Calculated properties

crystal & space group & experimental value & theory & result \\
\hline
Cl$_2$GeS & Pnna, orthorhombic & - & r2SCAN+rVV10 shifted to the HSE06 gap & refractive index at long wavelengths 1.91; electronic permittivity 3.63; refractive index at 589 nm 1.95; birefringence at long wavelengths 0.042; birefringence at 589 nm 0.046; Abbe number 28 \\
potassium lithium neptunium sulfide (K$_2$Li$_2$NpS$_4$) & C2/m, monoclinic & - & r2SCAN shifted to the HSE06 gap & refractive index at long wavelengths 2.06; electronic permittivity 4.24; refractive index at 589 nm 2.16; birefringence at long wavelengths 0.160; birefringence at 589 nm 0.229; onset of direct absorption at 1 per μm 2.86 eV \\
B$_2$O$_6$PbRa & R$\bar{3}$, rhombohedral & - & r2SCAN shifted to the HSE06 gap & refractive index at long wavelengths 1.84; electronic permittivity 3.40; refractive index at 589 nm 1.89; birefringence at long wavelengths 0.109; birefringence at 589 nm 0.129; Abbe number 23 \\
BaF$_4$OTi & Pbcm, orthorhombic & - & r2SCAN shifted to the HSE06 gap & refractive index at long wavelengths 1.73; electronic permittivity 2.99; refractive index at 589 nm 1.76; birefringence at long wavelengths 0.110; birefringence at 589 nm 0.127; Abbe number 37 \\
ClMoO$_5$PRb & P4/nmm, tetragonal & - & r2SCAN+U shifted to the HSE06 gap & refractive index at long wavelengths 1.77; electronic permittivity 3.12; refractive index at 589 nm 1.81; birefringence at long wavelengths 0.143; birefringence at 589 nm 0.155; Abbe number 24 \\
EuFeO$_6$Te & P$\bar{3}$1c, trigonal & - & r2SCAN+U shifted to the HSE06 gap & refractive index at long wavelengths 2.09; electronic permittivity 4.38; refractive index at 589 nm 2.36; birefringence at long wavelengths 0.163; birefringence at 589 nm 0.337; onset of direct absorption at 1 per μm 2.50 eV \\
cesium calcium plutonium chloride (Cs$_3$Ca$_2$PuCl$_9$) & P$\bar{3}$m1, trigonal & - & r2SCAN+rVV10 shifted to the HSE06 gap & refractive index at long wavelengths 1.74; electronic permittivity 3.03; refractive index at 589 nm 1.72; birefringence at long wavelengths 0.010; birefringence at 589 nm 0.237; onset of direct absorption at 1 per μm 1.76 eV \\
CaMg3(CO3)4 & R32 & refractive index 1.617 (huntite, at 589 nm, average index of fine-grained aggregate) & r2SCAN shifted to the HSE06 gap & refractive index at long wavelengths 1.63; electronic permittivity 2.64; refractive index at 589 nm 1.64; birefringence at long wavelengths 0.172; birefringence at 589 nm 0.180; Abbe number 71 \\
copper titanium sulfide (Cu$_4$TiS$_4$) & I$\bar{4}$2m, tetragonal & - & r2SCAN shifted to the HSE06 gap & refractive index at long wavelengths 2.88; electronic permittivity 8.32; refractive index at 589 nm 3.30; birefringence at long wavelengths 0.009; birefringence at 589 nm 0.015; onset of direct absorption at 1 per μm 2.74 eV \\
C$_{18}$H$_{20}$CuN$_6$O$_8$ & P$\bar{1}$, triclinic & - & r2SCAN+rVV10 shifted to the HSE06 gap & refractive index at long wavelengths 1.72; electronic permittivity 2.95; refractive index at 589 nm 1.74; birefringence at long wavelengths 0.399; birefringence at 589 nm 0.433; Abbe number 37 \\
Ag$_2$F$_2$HgS & Cmcm, orthorhombic & - & r2SCAN shifted to the HSE06 gap & refractive index at long wavelengths 2.15; electronic permittivity 4.61; refractive index at 589 nm 2.24; birefringence at long wavelengths 0.029; birefringence at 589 nm 0.037; onset of direct absorption at 1 per μm 3.04 eV \\
F$_2$Mg$_7$O$_{22}$Si$_8$ & Pnnm, orthorhombic & F2Mg7O22Si8 (cummingtonite, monoclinic): refractive index 1.59 (at 589 nm, middle principal value) & r2SCAN shifted to the HSE06 gap & refractive index at long wavelengths 1.56; electronic permittivity 2.43; refractive index at 589 nm 1.57; birefringence at long wavelengths 0.003; birefringence at 589 nm 0.003; Abbe number 85 \\
rubidium yttrium neptunium sulfide (Rb$_3$YNp$_2$S$_6$) & C2/m, monoclinic & - & r2SCAN+rVV10 shifted to the HSE06 gap & refractive index at long wavelengths 2.31; electronic permittivity 5.35; refractive index at 589 nm 2.61; birefringence at long wavelengths 0.328; birefringence at 589 nm 0.615; onset of direct absorption at 1 per μm 1.79 eV \\
blödite-type Na$_2$Co(SO$_4$)$_2$·4H$_2$O & - & refractive index 1.509 (at 589 nm, least principal value) & r2SCAN+U shifted to the HSE06 gap & refractive index at long wavelengths 1.54; electronic permittivity 2.37; refractive index at 589 nm 1.55; birefringence at long wavelengths 0.014; birefringence at 589 nm 0.015; Abbe number 76 \\
cesium thallium molybdenum fluoride (Cs$_2$TlMo$_3$F$_{12}$) & C2/m, monoclinic & - & r2SCAN+U shifted to the HSE06 gap & refractive index at long wavelengths 1.61; electronic permittivity 2.60; refractive index at 589 nm 1.64; birefringence at long wavelengths 0.034; birefringence at 589 nm 0.036; Abbe number 37 \\
SrI$_2$·2H$_2$O & C2/c, monoclinic & - & r2SCAN shifted to the HSE06 gap & refractive index at long wavelengths 1.90; electronic permittivity 3.62; refractive index at 589 nm 1.95; birefringence at long wavelengths 0.038; birefringence at 589 nm 0.040; Abbe number 25 \\
C$_{14}$H$_{26}$N$_4$ & P$\bar{1}$, triclinic & - & r2SCAN+rVV10 shifted to the HSE06 gap & refractive index at long wavelengths 1.75; electronic permittivity 3.07; refractive index at 589 nm 1.84; birefringence at long wavelengths 0.422; birefringence at 589 nm 0.589; onset of direct absorption at 1 per μm 3.49 eV \\
C16H20N2O2 & P1 & - & r2SCAN+rVV10 shifted to the HSE06 gap & refractive index at long wavelengths 1.69; electronic permittivity 2.87; refractive index at 589 nm 1.72; birefringence at long wavelengths 0.169; birefringence at 589 nm 0.184; Abbe number 37 \\
RbCuBr2F & P21/m & - & r2SCAN+rVV10 shifted to the HSE06 gap & refractive index at long wavelengths 1.93; electronic permittivity 3.72; refractive index at 589 nm 2.21; birefringence at long wavelengths 0.306; birefringence at 589 nm 0.786; onset of direct absorption at 1 per μm 2.28 eV \\
Li2AcInS4 & I-42m & - & r2SCAN shifted to the HSE06 gap & refractive index at long wavelengths 2.29; electronic permittivity 5.26; refractive index at 589 nm 2.40; birefringence at long wavelengths 0.026; birefringence at 589 nm 0.039; Abbe number 17 \\
silver bismuth sulfide (AgBi$_5$S$_8$) & F$\bar{4}$3m, cubic & - & r2SCAN+rVV10 shifted to the HSE06 gap & refractive index at long wavelengths 3.13; electronic permittivity 9.78; refractive index at 589 nm 3.76; onset of direct absorption at 1 per μm 2.22 eV; calculated onset above band gap 0.14 eV; onset of direct absorption at 10 per μm 2.35 eV \\
lead copper chloride (Pb$_2$CuCl$_6$) & P2$_1$/c, monoclinic & - & r2SCAN+rVV10 shifted to the HSE06 gap & refractive index at long wavelengths 2.07; electronic permittivity 4.27; refractive index at 589 nm 2.14; birefringence at long wavelengths 0.063; birefringence at 589 nm 0.091; onset of direct absorption at 1 per μm 2.72 eV \\
strontium platinum zirconium oxide (Sr$_2$PtZrO$_6$) & Fm$\bar{3}$m, cubic & - & r2SCAN shifted to the HSE06 gap & refractive index at long wavelengths 2.13; electronic permittivity 4.56; refractive index at 589 nm 2.19; Abbe number 30; onset of direct absorption at 1 per μm 4.21 eV; calculated onset above band gap 0.63 eV \\
Cl$_2$I$_4$K$_2$Re & C2/m, monoclinic & - & r2SCAN+rVV10 shifted to the HSE06 gap & refractive index at long wavelengths 2.13; electronic permittivity 4.53; refractive index at 589 nm 2.33; birefringence at long wavelengths 0.211; birefringence at 589 nm 0.359; onset of direct absorption at 1 per μm 2.52 eV \\
Na2MnBr6 & P21/c & - & r2SCAN+U+rVV10 shifted to the HSE06 gap & refractive index at long wavelengths 2.59; electronic permittivity 6.72; refractive index at 589 nm 1.74; birefringence at long wavelengths 0.088; birefringence at 589 nm 0.330; onset of direct absorption at 1 per μm 1.25 eV \\
Li2WBr6 & #148 & - & r2SCAN+U+rVV10 shifted to the HSE06 gap & refractive index at long wavelengths 2.18; electronic permittivity 4.75; refractive index at 589 nm 2.28; birefringence at long wavelengths 0.013; birefringence at 589 nm 0.135; onset of direct absorption at 1 per μm 1.26 eV \\
Mn3GeI8 & R-3m & - & r2SCAN+U+rVV10 shifted to the HSE06 gap & refractive index at long wavelengths 2.32; electronic permittivity 5.40; refractive index at 589 nm 2.47; birefringence at long wavelengths 0.086; birefringence at 589 nm 0.118; Abbe number 12 \\
As$_4$Ga$_4$HgS & R3m, rhombohedral & - & r2SCAN shifted to the HSE06 gap & refractive index at long wavelengths 3.21; electronic permittivity 10.3; refractive index at 589 nm 3.63; birefringence at long wavelengths 0.050; birefringence at 589 nm 0.167; onset of direct absorption at 1 per μm 1.18 eV \\
barium lanthanum copper sulfide (BaLaCuS$_3$) & Pnma, orthorhombic & - & r2SCAN shifted to the HSE06 gap & refractive index at long wavelengths 2.48; electronic permittivity 6.13; refractive index at 589 nm 2.67; birefringence at long wavelengths 0.106; birefringence at 589 nm 0.129; onset of direct absorption at 1 per μm 2.57 eV \\
C13H13N & P21 & - & r2SCAN+rVV10 shifted to the HSE06 gap & refractive index at long wavelengths 1.84; electronic permittivity 3.40; refractive index at 589 nm 1.91; birefringence at long wavelengths 0.462; birefringence at 589 nm 0.547; Abbe number 16 \\
calcium vanadium oxide (Ca$_2$V$_3$O$_8$) & C2/m, monoclinic & - & r2SCAN+U shifted to the HSE06 gap & refractive index at long wavelengths 2.13; electronic permittivity 4.52; refractive index at 589 nm 2.22; birefringence at long wavelengths 0.335; birefringence at 589 nm 0.413; onset of direct absorption at 1 per μm 2.78 eV \\
BrCl$_2$GaPb & P2$_1$/m, monoclinic & - & r2SCAN+rVV10 shifted to the HSE06 gap & refractive index at long wavelengths 2.06; electronic permittivity 4.25; refractive index at 589 nm 2.15; birefringence at long wavelengths 0.024; birefringence at 589 nm 0.034; Abbe number 17 \\